{"compound": "CrAgTe4", "space_group": "P2/m", "method": "r2SCAN+rVV10", "states at the Fermi level [per eV per atom]": 0.29}
{"compound": "Pt6Fe5Mn", "space_group": "Cmmm", "method": "DFT (r2SCAN)", "states at the Fermi level [per eV per atom]": 0.50}
{"compound": "Ga4PtY", "space_group": "P-1", "method": "DFT (r2SCAN)", "states at the Fermi level [per eV per atom]": 0.26}
{"compound": "IrNi3Y2As4", "space_group": "P-4m2", "method": "DFT (r2SCAN)", "states at the Fermi level [per eV per atom]": 0.42}
{"compound": "Pd9La2Sb3", "space_group": "Cmcm", "method": "DFT (r2SCAN)", "states at the Fermi level [per eV per atom]": 0.45}
{"compound": "HfTiZn", "space_group": "I4mm", "method": "DFT (r2SCAN)", "states at the Fermi level [per eV per atom]": 0.82}
{"compound": "Eu2BiS4", "space_group": "Pnma", "method": "DFT (r2SCAN)", "states at the Fermi level [per eV per atom]": 1.13}
{"compound": "CuMnYGe2", "space_group": "I-4m2", "method": "DFT (r2SCAN)", "states at the Fermi level [per eV per atom]": 0.42}
{"compound": "Nb4TaSi3", "space_group": "I4/mcm", "method": "DFT (r2SCAN)", "states at the Fermi level [per eV per atom]": 0.43}
{"compound": "AgCu6Pt5", "space_group": "Cmmm", "method": "DFT (r2SCAN)", "states at the Fermi level [per eV per atom]": 0.49}
{"compound": "Sr3SnRuO7", "space_group": "I4mm", "method": "DFT (r2SCAN)", "states at the Fermi level [per eV per atom]": 0.19}
{"compound": "BaCa2Ge2", "space_group": "P21/m", "method": "DFT (r2SCAN)", "states at the Fermi level [per eV per atom]": 0.26}